With DD-RSH-CAM, we obtain for Er on In's site in bixbyite In2O3 (Ia-3) (on the 24d site with 6 O neighbours at a mean 2.19 Å) a nearest-neighbour distance d_NN of Er (neighbour: O), charge 0 of 2.21 angstrom and a displacement of Er from the lattice site in charge state 0 of 0.01 angstrom.
With hybrid DFT (HSE06), we obtain for Er on Ce's site in ceria (CeO2) (Fm-3m) a nearest-neighbour distance d_NN of Er (neighbour: O), charge -1 of 2.38 angstrom and a displacement of Er from the lattice site in charge state -1 of 0.00 angstrom.